Within PBEsol, Ti4O5 (I4/m) is found to have a G of 92 GPa and an elastic modulus (E) of 242 GPa.